{"compound": "amorphous InGaZnO4 (cooled at 3 K/ps)", "system": "O atom (bonded to 1 In, 1 Ga and 1 Zn; 2.83 Å from the defect) at an O vacancy (charge +2; the missing O was bonded to 3 In; nearest metals In at 2.2 Å, In at 2.3 Å, In at 2.4 Å, Zn at 2.8 Å and Ga at 3.4 Å)", "method": "DFT (r2SCAN)", "remark": "not checked against measurements; a learned potential made the glass; includes a lasting rearrangement of the glass; without the cell's charged background, about 0.2 eV higher per unit of positive charge; with the core hole its sign may differ", "initial-state chemical shift of the O 1s binding energy from its mean in the defect-free film [eV]": 0.17, "defect-induced initial-state shift in the O 1s binding energy of the same atom [eV]": 0.57}
{"compound": "In2O3 in the amorphous phase", "system": "O atom (neighbours In at 2.03 Å (which has 5 O), In at 2.21 Å (5 O), In at 2.29 Å (6 O), In at 2.29 Å (6 O); 2.66 Å from the defect) at an O vacancy holding one H (charge +1; as H on metal; the missing O was bonded to 4 In; nearest metals In at 1.9 Å, In at 2.2 Å, In at 2.3 Å, In at 2.5 Å and In at 3.7 Å)", "method": "DFT (r2SCAN)", "remark": "not checked against measurements; a learned potential made the glass; without the cell's charged background, about 0.2 eV higher per unit of positive charge; with the core hole its sign may differ", "initial-state chemical shift of the O 1s binding energy from its mean in the defect-free film [eV]": 0.68, "defect-induced initial-state shift in the O 1s binding energy of the same atom [eV]": 0.38}
{"compound": "amorphous mixed oxide of indium, gallium and zinc in the atomic proportions 1:1:4", "system": "O atom (bonded to 4 Zn; 3.03 Å from the defect) at an O vacancy holding one H (charge -1; as H on metal; the missing O was bonded to 1 Ga and 2 Zn; nearest metals Ga at 1.9 Å, Zn at 2.0 Å, Zn at 2.5 Å, Zn at 3.5 Å and Zn at 3.6 Å)", "method": "DFT (r2SCAN)", "remark": "not checked against measurements; a learned potential made the glass; metals trap two of the electrons, and in HSE06 such forms are almost never as stable as charge +1; includes a lasting rearrangement of the glass; without the cell's charged background, about 0.2 eV higher per unit of positive charge; with the core hole its sign may differ", "initial-state chemical shift of the O 1s binding energy from its mean in the defect-free film [eV]": 0.17, "defect-induced initial-state shift in the O 1s binding energy of the same atom [eV]": 0.16}
{"compound": "amorphous mixed oxide of indium, gallium and zinc in the atomic proportions 3:2:1", "system": "O atom (bonded to 2 In, 1 Ga and 1 Zn; to 2 In and 1 Ga without the defect; 3.04 Å from the defect) at an O vacancy holding two H (charge 0; as two H on metals; the missing O was bonded to 2 In, 1 Ga and 1 Zn; nearest metals Zn at 1.9 Å, Ga at 2.1 Å, In at 2.5 Å, In at 3.1 Å and In at 3.6 Å)", "method": "DFT (r2SCAN)", "remark": "not checked against measurements; a learned potential made the glass; with the core hole its sign may differ", "initial-state chemical shift of the O 1s binding energy from its mean in the defect-free film [eV]": 0.41, "defect-induced initial-state shift in the O 1s binding energy of the same atom [eV]": 0.07}
{"compound": "In-Zn-O in the amorphous phase (In:Zn at. ratio 1:2)", "system": "O atom (bonded to 2 In and 2 Zn; 3.21 Å from the defect) (the higher in shift of 2 such) at an O vacancy holding one H (charge -1; as H on metal; the missing O was bonded to 4 In; nearest metals In at 1.9 Å, In at 2.2 Å, In at 2.3 Å, In at 2.7 Å and Zn at 2.9 Å)", "method": "DFT (r2SCAN)", "remark": "not checked against measurements; a learned potential made the glass; it may ionize in a larger cell; metals trap two of the electrons, and in HSE06 such forms are almost never as stable as charge +1; without the cell's charged background, about 0.2 eV higher per unit of positive charge; with the core hole its sign may differ", "initial-state chemical shift of the O 1s binding energy from its mean in the defect-free film [eV]": -0.20, "defect-induced initial-state shift in the O 1s binding energy of the same atom [eV]": -0.09}
{"compound": "amorphous mixed oxide of indium, gallium and zinc in the atomic proportions 3:1:1", "system": "O atom (bonded to 2 In and 1 Ga; 2.41 Å from the defect) at interstitial H (charge -1; as a hydroxyl; nearest metals Ga at 2.3 Å, In at 2.5 Å, In at 2.5 Å, In at 2.8 Å and Ga at 2.9 Å)", "method": "DFT (r2SCAN)", "remark": "not checked against measurements; a learned potential made the glass; it may ionize in a larger cell; metals trap two of the electrons, and in HSE06 such forms are almost never as stable as charge +1; includes a lasting rearrangement of the glass; without the cell's charged background, about 0.2 eV higher per unit of positive charge; with the core hole its sign may differ", "initial-state chemical shift of the O 1s binding energy from its mean in the defect-free film [eV]": -0.11, "defect-induced initial-state shift in the O 1s binding energy of the same atom [eV]": 0.00}
{"compound": "In-Ga-O in the amorphous phase (In:Ga at. ratio 1:2)", "system": "O atom (bonded to 1 In and 2 Ga; 3.30 Å from the defect) at interstitial H (charge -1; as a hydroxyl; nearest metals Ga at 2.3 Å, Ga at 2.6 Å, Ga at 2.7 Å, In at 2.8 Å and Ga at 3.1 Å)", "method": "DFT (r2SCAN)", "remark": "not checked against measurements; a learned potential made the glass; metals trap two of the electrons, and in HSE06 such forms are almost never as stable as charge +1; includes a lasting rearrangement of the glass; without the cell's charged background, about 0.2 eV higher per unit of positive charge; with the core hole its sign may differ", "initial-state chemical shift of the O 1s binding energy from its mean in the defect-free film [eV]": 0.44, "defect-induced initial-state shift in the O 1s binding energy of the same atom [eV]": 0.53}
{"compound": "amorphous mixed oxide of indium, gallium and zinc in the atomic proportions 2:1:1", "system": "O atom (bonded to 3 In; 3.94 Å from the defect) at an O vacancy holding one H (charge -1; as H on metal; the missing O was bonded to 1 In, 1 Ga and 1 Zn; nearest metals In at 2.2 Å, In at 2.6 Å, Ga at 3.3 Å, Zn at 3.6 Å and Ga at 3.8 Å)", "method": "DFT (r2SCAN)", "remark": "not checked against measurements; a learned potential made the glass; it may ionize in a larger cell; metals trap two of the electrons, and in HSE06 such forms are almost never as stable as charge +1; includes a lasting rearrangement of the glass; without the cell's charged background, about 0.2 eV higher per unit of positive charge; with the core hole its sign may differ", "initial-state chemical shift of the O 1s binding energy from its mean in the defect-free film [eV]": -0.32, "defect-induced initial-state shift in the O 1s binding energy of the same atom [eV]": -0.12}
{"compound": "amorphous mixed oxide of indium, gallium and zinc in the atomic proportions 4:2:3", "system": "O atom (bonded to 2 In, 1 Ga and 1 Zn; 2.78 Å from the defect) at interstitial H (charge -1; as a hydroxyl; nearest metals Zn at 2.5 Å, In at 2.7 Å, In at 2.7 Å, In at 2.9 Å and Ga at 3.1 Å)", "method": "DFT (r2SCAN)", "remark": "not checked against measurements; a learned potential made the glass; it may ionize in a larger cell; metals trap two of the electrons, and in HSE06 such forms are almost never as stable as charge +1; without the cell's charged background, about 0.2 eV higher per unit of positive charge; with the core hole its sign may differ", "initial-state chemical shift of the O 1s binding energy from its mean in the defect-free film [eV]": 0.21, "defect-induced initial-state shift in the O 1s binding energy of the same atom [eV]": -0.26}
{"compound": "In-Zn-O in the amorphous phase (In:Zn at. ratio 5:1)", "system": "O atom (bonded to 3 In; 3.40 Å from the defect) at an O vacancy holding one H (charge -1; as H on metal; the missing O was bonded to 3 In; nearest metals In at 1.9 Å, In at 2.0 Å, In at 2.4 Å, In at 2.7 Å and Zn at 4.0 Å)", "method": "DFT (r2SCAN)", "remark": "not checked against measurements; a learned potential made the glass; the structure isn't a minimum in HSE06; it may ionize in a larger cell; metals trap two of the electrons, and in HSE06 such forms are almost never as stable as charge +1; without the cell's charged background, about 0.2 eV higher per unit of positive charge; with the core hole its sign may differ", "initial-state chemical shift of the O 1s binding energy from its mean in the defect-free film [eV]": 0.15, "defect-induced initial-state shift in the O 1s binding energy of the same atom [eV]": 0.00}
{"compound": "amorphous mixed oxide of indium, gallium and zinc in the atomic proportions 10:1:1", "system": "O atom (bonded to 4 In; 3.46 Å from the defect) at interstitial H (charge +1; as a hydroxyl; nearest metals Zn at 2.2 Å, In at 2.6 Å, In at 2.7 Å, In at 2.8 Å and In at 2.9 Å)", "method": "DFT (r2SCAN)", "remark": "not checked against measurements; a learned potential made the glass; without the cell's charged background, about 0.2 eV higher per unit of positive charge; with the core hole its sign may differ", "initial-state chemical shift of the O 1s binding energy from its mean in the defect-free film [eV]": 0.06, "defect-induced initial-state shift in the O 1s binding energy of the same atom [eV]": 0.02}
{"compound": "amorphous In-Ga-Zn oxide (In:Ga:Zn = 1:3:6)", "system": "O atom (bonded to 1 In, 1 Ga and 1 Zn; to 1 In, 1 Ga and 2 Zn without the defect; 2.74 Å from the defect) at interstitial H (charge -1; as a hydroxyl; nearest metals Ga at 2.3 Å, Zn at 2.4 Å, Zn at 2.7 Å, Zn at 2.8 Å and In at 3.0 Å)", "method": "DFT (r2SCAN)", "remark": "not checked against measurements; a learned potential made the glass; metals trap two of the electrons, and in HSE06 such forms are almost never as stable as charge +1; without the cell's charged background, about 0.2 eV higher per unit of positive charge; with the core hole its sign may differ", "initial-state chemical shift of the O 1s binding energy from its mean in the defect-free film [eV]": 0.06, "defect-induced initial-state shift in the O 1s binding energy of the same atom [eV]": 0.13}
{"compound": "amorphous mixed oxide of indium, gallium and zinc in the atomic proportions 2:3:1", "system": "O atom (bonded to 2 In and 1 Ga; 3.72 Å from the defect) at an O vacancy (charge 0; the missing O was bonded to 1 In, 1 Ga and 1 Zn; nearest metals Ga at 1.4 Å, Zn at 2.0 Å, In at 2.0 Å, In at 3.3 Å and Zn at 3.4 Å)", "method": "DFT (r2SCAN)", "remark": "not checked against measurements; a learned potential made the glass; with the core hole its sign may differ", "initial-state chemical shift of the O 1s binding energy from its mean in the defect-free film [eV]": -0.03, "defect-induced initial-state shift in the O 1s binding energy of the same atom [eV]": 0.11}
{"compound": "In-Ga-O in the amorphous phase (In:Ga at. ratio 1:1)", "system": "O atom (bonded to 2 In and 1 Ga; 2.33 Å from the defect) at an O vacancy (charge +2; the missing O was bonded to 3 In and 1 Ga; nearest metals Ga at 2.0 Å, In at 2.3 Å, In at 2.5 Å, In at 2.7 Å and In at 3.3 Å)", "method": "DFT (r2SCAN)", "remark": "not checked against measurements; a learned potential made the glass; without the cell's charged background, about 0.2 eV higher per unit of positive charge; with the core hole its sign may differ", "initial-state chemical shift of the O 1s binding energy from its mean in the defect-free film [eV]": 0.29, "defect-induced initial-state shift in the O 1s binding energy of the same atom [eV]": 0.51}
{"compound": "amorphous In-Ga-Zn oxide (In:Ga:Zn = 1:4:1)", "system": "O atom (neighbours Ga at 1.94 Å (which has 4 O), Ga at 1.95 Å (4 O), Ga at 2.06 Å (5 O), Zn at 2.31 Å (5 O)), defect-free, quenched sample 1", "method": "DFT (r2SCAN)", "remark": "not checked against measurements; a learned potential made the glass", "initial-state chemical shift of the O 1s binding energy from its mean in the defect-free film [eV]": 1.32}
{"compound": "amorphous In-Zn oxide (In:Zn = 2:1)", "system": "O atom (bonded to 3 In and 1 Zn; 3.02 Å from the defect) at an O vacancy holding one H (charge +1; as H on metal; the missing O was bonded to 3 In and 1 Zn; nearest metals Zn at 1.8 Å, In at 2.1 Å, In at 2.3 Å, In at 2.6 Å and In at 3.4 Å)", "method": "DFT (r2SCAN)", "remark": "not checked against measurements; a learned potential made the glass; without the cell's charged background, about 0.2 eV higher per unit of positive charge; with the core hole its sign may differ", "initial-state chemical shift of the O 1s binding energy from its mean in the defect-free film [eV]": -0.12, "defect-induced initial-state shift in the O 1s binding energy of the same atom [eV]": -0.03}
{"compound": "amorphous mixed oxide of indium, gallium and zinc in the atomic proportions 5:1:6", "system": "O atom (bonded to 2 In and 2 Zn; 3.06 Å from the defect) at an O vacancy (charge 0; the missing O was bonded to 1 In, 1 Ga and 1 Zn; nearest metals Zn at 1.5 Å, Ga at 1.7 Å, In at 2.7 Å, Zn at 3.2 Å and Zn at 3.4 Å)", "method": "DFT (r2SCAN)", "remark": "not checked against measurements; a learned potential made the glass; it may ionize in a larger cell; with the core hole its sign may differ", "initial-state chemical shift of the O 1s binding energy from its mean in the defect-free film [eV]": 0.11, "defect-induced initial-state shift in the O 1s binding energy of the same atom [eV]": -0.06}
{"compound": "amorphous mixed oxide of indium, gallium and zinc in the atomic proportions 1:2:1", "system": "O atom (bonded to 2 Ga and 1 Zn; 2.97 Å from the defect) at interstitial H (charge -1; as H on metal; nearest metals Zn at 1.6 Å, In at 2.2 Å, Ga at 2.2 Å, Ga at 3.3 Å and Zn at 3.6 Å)", "method": "DFT (r2SCAN)", "remark": "not checked against measurements; a learned potential made the glass; usually not the lowest form at this charge; includes a lasting rearrangement of the glass; without the cell's charged background, about 0.2 eV higher per unit of positive charge; with the core hole its sign may differ", "initial-state chemical shift of the O 1s binding energy from its mean in the defect-free film [eV]": 0.21, "defect-induced initial-state shift in the O 1s binding energy of the same atom [eV]": 0.33}
{"compound": "amorphous mixed oxide of indium, gallium and zinc in the atomic proportions 4:1:1", "system": "O atom (bonded to 2 In and 1 Ga; 2.68 Å from the defect) at an O vacancy (charge +2; the missing O was bonded to 2 In and 2 Ga; nearest metals Ga at 2.2 Å, In at 2.3 Å, In at 2.5 Å, Ga at 2.8 Å and Zn at 3.3 Å)", "method": "DFT (r2SCAN)", "remark": "not checked against measurements; a learned potential made the glass; includes a lasting rearrangement of the glass; without the cell's charged background, about 0.2 eV higher per unit of positive charge; with the core hole its sign may differ", "initial-state chemical shift of the O 1s binding energy from its mean in the defect-free film [eV]": 0.61, "defect-induced initial-state shift in the O 1s binding energy of the same atom [eV]": 0.35}
{"compound": "In-Ga-O in the amorphous phase (In:Ga at. ratio 3:1)", "system": "O atom (bonded to 4 In; 3.75 Å from the defect) at interstitial H (charge -1; as H on metal; nearest metals In at 1.8 Å, In at 1.9 Å, Ga at 2.8 Å, Ga at 3.0 Å and Ga at 3.7 Å)", "method": "DFT (r2SCAN)", "remark": "not checked against measurements; a learned potential made the glass; usually not the lowest form at this charge; without the cell's charged background, about 0.2 eV higher per unit of positive charge; with the core hole its sign may differ", "initial-state chemical shift of the O 1s binding energy from its mean in the defect-free film [eV]": -0.39, "defect-induced initial-state shift in the O 1s binding energy of the same atom [eV]": 0.08}
{"compound": "amorphous mixed oxide of indium, gallium and zinc in the atomic proportions 2:1:3", "system": "O atom (bonded to 1 In, 1 Ga and 2 Zn; 3.43 Å from the defect) at interstitial H (charge -1; as a hydroxyl; nearest metals In at 2.5 Å, Zn at 2.7 Å, In at 2.8 Å, In at 2.8 Å and In at 3.1 Å)", "method": "DFT (r2SCAN)", "remark": "not checked against measurements; a learned potential made the glass; it may ionize in a larger cell; metals trap two of the electrons, and in HSE06 such forms are almost never as stable as charge +1; includes a lasting rearrangement of the glass; without the cell's charged background, about 0.2 eV higher per unit of positive charge; with the core hole its sign may differ", "initial-state chemical shift of the O 1s binding energy from its mean in the defect-free film [eV]": 0.20, "defect-induced initial-state shift in the O 1s binding energy of the same atom [eV]": 0.29}
{"compound": "amorphous mixed oxide of indium, gallium and zinc in the atomic proportions 2:2:1", "system": "O atom (bonded to 3 In and 1 Zn; 2.71 Å from the defect) at interstitial H (charge -1; as H on metal; nearest metals Zn at 1.9 Å, In at 1.9 Å, In at 2.1 Å, In at 3.2 Å and In at 3.3 Å)", "method": "DFT (r2SCAN)", "remark": "not checked against measurements; a learned potential made the glass; usually not the lowest form at this charge; without the cell's charged background, about 0.2 eV higher per unit of positive charge; with the core hole its sign may differ", "initial-state chemical shift of the O 1s binding energy from its mean in the defect-free film [eV]": -0.13, "defect-induced initial-state shift in the O 1s binding energy of the same atom [eV]": 0.02}
{"compound": "Ga2O3 in the amorphous phase", "system": "O atom (bonded to 3 Ga; to 4 Ga without the defect; 3.31 Å from the defect) at interstitial H (charge +1; as a hydroxyl; nearest metals Ga at 2.4 Å, Ga at 2.5 Å, Ga at 2.6 Å, Ga at 2.7 Å and Ga at 3.2 Å)", "method": "DFT (r2SCAN)", "remark": "not checked against measurements; a learned potential made the glass; without the cell's charged background, about 0.2 eV higher per unit of positive charge; with the core hole its sign may differ", "initial-state chemical shift of the O 1s binding energy from its mean in the defect-free film [eV]": -0.64, "defect-induced initial-state shift in the O 1s binding energy of the same atom [eV]": -0.24}
{"compound": "amorphous In-Ga-Zn oxide (In:Ga:Zn = 5:1:3)", "system": "O atom (bonded to 1 In, 1 Ga and 1 Zn; 3.92 Å from the defect) at interstitial H (charge +1; as a hydroxyl; nearest metals Ga at 2.4 Å, Zn at 2.5 Å, Zn at 2.6 Å, Zn at 3.1 Å and Ga at 3.2 Å)", "method": "DFT (r2SCAN)", "remark": "not checked against measurements; a learned potential made the glass; includes a lasting rearrangement of the glass; without the cell's charged background, about 0.2 eV higher per unit of positive charge; with the core hole its sign may differ", "initial-state chemical shift of the O 1s binding energy from its mean in the defect-free film [eV]": -0.12, "defect-induced initial-state shift in the O 1s binding energy of the same atom [eV]": 0.01}